{"formula": "scandium polonide (ScPo)", "sg": "No. 194", "case": "(112̄0) slab, 6.0-Å-thick slab", "xc": "BEEF-vdW", "work function φ [eV]": 3.61}